Computed values

According to r2SCAN, Nb4B2SnAs in P-6m2, hexagonal has a lattice constant a of 3.348 Å, a lattice constant c of 12.93 Å, a density of 7.766 g/cm³, a mean distance to the nearest neighbour of 2.407 Å and a shortest distance between two atoms of 2.266 Å. According to HSE06, a (100) slab of Sr-Au-Zn-Ga compound SrAu2ZnGa in I-4m2, tetragonal (slab thickness = 12.9 Å) has a density of states within about 0.2 eV of the Fermi level of 0.391 states/eV per atom.